Q: What does MACE-MPA-0 (machine-learned potential) give for GeSnSTe [P4/mmm]?
A: The volume is 26.5 Å³/atom.

Q: What does WC give for Heusler SnRh$_2$Zr?
A: The volume is 16.9 Å³/atom.